First-principles data

| crystal | symmetry | system | functional | result |
|---|---|---|---|---|
| C2 Cr1 Ti1 | P6_3/mmc | - | r2SCAN meta-GGA | largest atomic moment 0.65 μB; magnetisation 0.00 T; size of the spin polarisation at Fermi level 0.00 %; lead of parallel spins over the best other order -7 meV per magnetic atom |
| Cd1 Cu2 Ge1 S1 Se3(111) slab | Cm | - | r²SCAN+rVV10 | surface energy 0.60 J/m² |
| Cu1 O6 V2 | P-1 | - | r²SCANh | theoretical band gap 2.77 eV |
| Co1 Ge2 Tm1(110) slab | Cmcm | nonmagnetic calculation | r2SCAN meta-GGA | work function 3.64 eV |
| Cu1 Sr3 Zn3(20-1) slab | C2/m | - | RPBE | adsorption energy of C by RPBE 3.00 eV |
| Mg4 Pd2 Sr1 | P4_2/mnm | - | r2SCAN meta-GGA | density 4.31 g/cm³; energy above competing phases 5 meV/atom; cohesive energy 2.88 eV/atom; states at Fermi level 0.46 per eV per atom |
| Hf2AuN | P63/mmc | - | r2SCAN meta-GGA | density 14.88 g/cm³; energy above competing phases 93 meV/atom; cohesive energy 6.42 eV/atom; states at Fermi level 0.29 per eV per atom |
| Tl3TaSe4 | I-43m | - | HSE06 hybrid DFT | theoretical band gap 2.91 eV |